Simulation summary

magnesium/indium arsenide (001)
functional: DFT-r2SCAN
interface energy: -0.52 J/m²

niobium (110) on lanthanum aluminate (11−20)
functional: r2SCAN+rVV10
remark: this method failed a lab check: a work of adhesion's change between two substrates
work of separation: 1.95 J/m²
work of adhesion (at most twice the metal's surface energy): 1.95 J/m²
contact angle: 102 degrees

vanadium (110) on tantalum disilicide (11−21)
functional: r2SCAN+rVV10
spacing: 1.86 Å

orthorhombic titanium digermanide (010)/trigonal Ag2BaS2 (0001) stack
functional: r2SCAN+rVV10
shortest distance across: 2.50 Å
interface dipole: 0.45 eV

vertical PtSeTe/tungsten sulfoselenide heterostructure of monolayers
functional: HSE06 with r2SCAN's spin-orbit shift
calculated lower sheet's gap: 1.904 eV
calculated upper sheet's gap: 1.131 eV

orthorhombic platinum monogermanide (001) on tetragonal bismuth oxyfluoride (001)
functional: r2SCAN+rVV10 with HSE06 band edges
remark: this method failed a lab check: a barrier's change between two metals on one substrate
hole barrier: 3.84 eV

anti-ThCr2Si2-type La2BiO2 (101)/tetragonal CoPt (100) stack
functional: r2SCAN+rVV10
work of separation: 2.29 J/m²
shortest distance across: 2.56 Å
contact potential: -1.40 eV

F-43m BN(111)B on R-3m KLaS2(0001)
functional: r2SCAN+rVV10
work of separation: 0.61 J/m²
shortest distance across: 1.99 Å
interface dipole: 3.98 eV